We ran r2SCAN on Pb2GeTa4O13 (P21) and found that its largest principal value of the lattice thermal conductivity tensor at 300 K calculated with the r²SCAN functional is 1.66 W/mK.

When barium gold aluminum oxide (Ba3Au2Al2O5) (No. 199) (temperature: 300) is calculated with r2SCAN, the largest principal value of the lattice thermal conductivity tensor at 300 K calculated with the r²SCAN functional is 1.06 W/mK, the average lattice thermal conductivity κ_L at 300 K without isotope scattering (Boltzmann transport equation, r2SCAN) is 1.11 W/mK, the Γ_4ph/Γ_total of heat-carrying phonons at 300 K (r2SCAN, BTE) is 6.0 %, the phonon mean free path at 50% cumulative lattice thermal conductivity at 300 K (BTE, r2SCAN) is 5.7 nm, the BTE-calculated LTC along the a axis at 300 K using r2SCAN is 1.06 W/mK and the r2SCAN lattice thermal conductivity κ_L in the b direction at 300 K from the phonon Boltzmann equation is 1.06 W/mK.

When TlLa2VMo2O12 (No. 15) (temperature: 300) is calculated with r2SCAN, the largest principal value of the lattice thermal conductivity tensor at 300 K calculated with the r²SCAN functional is 1.29 W/mK, the average lattice thermal conductivity κ_L at 300 K without isotope scattering (Boltzmann transport equation, r2SCAN) is 1.15 W/mK, the Γ_4ph/Γ_total of heat-carrying phonons at 300 K (r2SCAN, BTE) is 13.3 %, the phonon mean free path at 50% cumulative lattice thermal conductivity at 300 K (BTE, r2SCAN) is 4.5 nm, the BTE-calculated LTC along the a axis at 300 K using r2SCAN is 1.26 W/mK and the r2SCAN lattice thermal conductivity κ_L in the b direction at 300 K from the phonon Boltzmann equation is 1.03 W/mK.

When lead hafnium oxide (Pb2Hf7O16) (No. 148) (temperature: 300) is calculated with r2SCAN, the largest principal value of the lattice thermal conductivity tensor at 300 K calculated with the r²SCAN functional is 2.48 W/mK, the average lattice thermal conductivity κ_L at 300 K without isotope scattering (Boltzmann transport equation, r2SCAN) is 2.32 W/mK, the Γ_4ph/Γ_total of heat-carrying phonons at 300 K (r2SCAN, BTE) is 10.6 %, the phonon mean free path at 50% cumulative lattice thermal conductivity at 300 K (BTE, r2SCAN) is 19.8 nm, the BTE-calculated LTC along the a axis at 300 K using r2SCAN is 2.24 W/mK and the r2SCAN lattice thermal conductivity κ_L in the b direction at 300 K from the phonon Boltzmann equation is 2.24 W/mK.

We ran r2SCAN on Ca2Pb3Si3O11 (No. 174) (temperature: 300) and found that its largest principal value of the lattice thermal conductivity tensor at 300 K calculated with the r²SCAN functional is 0.84 W/mK, its average lattice thermal conductivity κ_L at 300 K without isotope scattering (Boltzmann transport equation, r2SCAN) is 0.69 W/mK, its Γ_4ph/Γ_total of heat-carrying phonons at 300 K (r2SCAN, BTE) is 24.2 %, its phonon mean free path at 50% cumulative lattice thermal conductivity at 300 K (BTE, r2SCAN) is 9.1 nm, its BTE-calculated LTC along the a axis at 300 K using r2SCAN is 0.61 W/mK and its r2SCAN lattice thermal conductivity κ_L in the b direction at 300 K from the phonon Boltzmann equation is 0.61 W/mK.

We ran r2SCAN on BaCaMgWN4 (No. 82) and found that its largest principal value of the lattice thermal conductivity tensor at 300 K calculated with the r²SCAN functional is 5.22 W/mK.

We ran r2SCAN on strontium cerium hafnium oxide (Sr2CeHfO6) (No. 14) (temperature: 300) and found that its largest principal value of the lattice thermal conductivity tensor at 300 K calculated with the r²SCAN functional is 3.38 W/mK, its average lattice thermal conductivity κ_L at 300 K without isotope scattering (Boltzmann transport equation, r2SCAN) is 3.19 W/mK, its Γ_4ph/Γ_total of heat-carrying phonons at 300 K (r2SCAN, BTE) is 12.3 %, its phonon mean free path at 50% cumulative lattice thermal conductivity at 300 K (BTE, r2SCAN) is 29.5 nm, its BTE-calculated LTC along the a axis at 300 K using r2SCAN is 3.10 W/mK and its r2SCAN lattice thermal conductivity κ_L in the b direction at 300 K from the phonon Boltzmann equation is 3.08 W/mK.

When cerium hafnium oxide (CeHf7O16) (No. 1) is calculated with r2SCAN, the largest principal value of the lattice thermal conductivity tensor at 300 K calculated with the r²SCAN functional is 6.45 W/mK.